{"compound": "PaCo2Si2", "space_group": "I4/mmm, no. 139", "method": "DFT (r2SCAN)", "formation energy [eV per atom]": -0.72}
{"compound": "Al3Ti8N7", "space_group": "R-3m, no. 166", "method": "DFT (r2SCAN)", "formation energy [eV per atom]": -1.60}